ordered CsRbTe0.5Se0.5 (Imma)
functional: TASK
electron effective mass: 0.39 m₀

ordered BiOBr0.5I0.5 (P4mm), sheet, 1-layer-thick film
functional: DFT (LDA)
electron effective mass: 0.21 m₀

ordered SnS0.25Se1.75 (Cm), sheet, 1-layer-thick film
functional: HSE06+D3(BJ)
remark: doubtful
electron effective mass: 0.32 m₀

ordered WSe1.75S0.25 (Cm)
functional: r2SCAN+D3(BJ)
remark: doubtful
electron effective mass: 0.50 m₀

ordered Zr0.5Ti0.5S2 (P2/m), sheet, N = 2 layers
functional: DFT-r2SCAN
electron effective mass: 0.49 m₀

TlSrO2Br (P21/m)
functional: PBEsol+D3(BJ)
electron effective mass: 0.52 m₀

Tl2InN3O6 (C2)
functional: DFT-HSE06
electron effective mass: 1.06 m₀

NbTl2CsTe4 (I-42m)
functional: DFT (LDA)
electron effective mass: 0.88 m₀